Simulation summary

r2SCAN molecular dynamics predicts that the recoil ejection of HfCl from the surface of aminated monoclinic HfO2(001), with 3.8 bridging NH2 and 3.8 bridging OH per nm², then modified (NH2 replaced by Cl: 3.8 per nm²) (outward-normal kick to the whole HfCl group incl. shared ligands, 5 Hf-O and 1 Cl-Hf bonds to the surface, Hf 2.26 Å below the highest atom, 1.06 nm² cell, 0 K, one trajectory, 14.53 eV recoil, departing fragment = kicked atoms plus ligands that stayed on them, minus any that broke away) (remark: may be off, as the trajectory didn't conserve energy well) has a sphere-projected magnetic moment of the leaving fragment at 173.23 fs of 0.00 μ_B, a sphere-projected magnetic moment of the leaving fragment at 228.42 fs of 0.00 μ_B, a sphere-projected magnetic moment of the leaving fragment at 277.06 fs of 0.00 μ_B and a sphere-projected magnetic moment of the leaving fragment at 323.53 fs of 0.00 μ_B.

r2SCAN molecular dynamics gives the recoil ejection of SiF2 from the surface of siloxane-bridged (0001) face of α-quartz SiO$_{2}$, starting bare, with an added HF loading of 4.9 per nm² (one trajectory at 0 K in a 1.44 nm² cell, SiF$_{2}$ recoiling as a unit along the outward normal with 17.77 eV, with 2 Si-O bonds to the surface and Si 1.34 Å under the highest atom, departing fragment: kicked atoms with clinging ligands, less any broken away) (remark: may be off, as the trajectory didn't conserve energy well) a sphere-projected magnetic moment of the leaving fragment at 214.95 fs of 0.00 μ_B, a sphere-projected magnetic moment of the leaving fragment at 267.45 fs of 0.00 μ_B and a sphere-projected magnetic moment of the leaving fragment at 325.45 fs of 0.00 μ_B.

r2SCAN molecular dynamics predicts that the recoil ejection of ZnF from the surface of initially bare amorphous InGaZnO$_{4}$, with O replaced by 2 F at 3.4 per nm² (kick along the outward normal to the group ZnF as a whole with ligands that it shared with its neighbours, which has 2 Zn-O, 2 Zn-F and 1 F-Ga bonds to the surface and whose Zn lies 1.20 Å below the highest atom, 1.16 nm² cell at 0 K, one trajectory after a recoil of 7.585 eV, the departing fragment being the kicked atoms with any ligands that hung on them, less any that have broken away) (remark: may be off, as the trajectory didn't conserve energy well; a learned potential made the glass) has a sphere-projected magnetic moment of the leaving fragment at 150.21 fs of 0.00 μ_B and a sphere-projected magnetic moment of the leaving fragment at 192.12 fs of 0.00 μ_B.